We ran r²SCAN on BaCu5Si3 (space group Cmcm, #63) and found that its magnetization M is 0.00 μB per atom.
We ran r²SCAN+U+rVV10 on α-Cs2MoO4 (space group Pnma) and found that its magnetization M is 0.00 μB per atom.
We ran r²SCAN on Al2Ga6Ti3Zn (space group P4/mmm, #123) and found that its bulk modulus is 113 GPa.
We ran r²SCAN on B2Ni5Sc3(111) (space group P4/mbm, #127) and found that its surface energy per unit area is 1.98 J m-2.